{"compound": "wurtzite AlP", "space_group": "P63mc", "system": "(11-20) surface, 7.8 Å film", "method": "DFT-PBE", "conduction band minimum below the vacuum level [eV]": 3.9}